First-principles data

Formula; System; Theory; Result
gaseous [GaBr3]2; name: gallium tribromide dimer; ωB97X-D3(BJ); "R_Ga–Ga 3.284 Å; minimum Ga-Br distance 2.259 Å"
gaseous [(GaH3)2]⁺; doublet, in loosely held pieces, cation of: gallium trihydride dimer; ωB97X-D3(BJ); "R_Ga–Ga 2.739 Å; minimum Ga-H distance 1.540 Å"